DFT results

Task: estimate the transition-state theory on RPBE with PBEsol's prefactor result for a single In adatom on Rh(110) (remark: the same calculation in r2SCAN+rVV10 missed its lab check on barriers).
Answer: per-path rate constant for hopping in the direction with the second-lowest barrier at 25 °C 0.10 s⁻¹, per-path rate constant for hopping in the direction with the second-lowest barrier at 100 °C 51 s⁻¹, per-path rate constant for hopping in the direction with the second-lowest barrier at 250 °C 63000 s⁻¹ and per-path rate constant for hopping in the direction with the second-lowest barrier at 400 °C 3.2e+06 s⁻¹

Q: What does transition-state theory on r2SCAN+rVV10 give for a lone Hf ad-atom on Cu(110) (remark: this method missed its lab check on barriers; the adatom is metastable, as it's lower once it enters or rearranges the surface; the adatom is partly embedded, or the surface buckles under it)?
A: The per-path rate constant for hopping in the direction with the second-lowest barrier at 25 °C is 3.7e-26 s⁻¹, the per-path rate constant for hopping in the direction with the second-lowest barrier at 100 °C is 1.5e-18 s⁻¹, the per-path rate constant for hopping in the direction with the second-lowest barrier at 250 °C is 6.9e-10 s⁻¹ and the per-path rate constant for hopping in the direction with the second-lowest barrier at 400 °C is 4.4e-05 s⁻¹.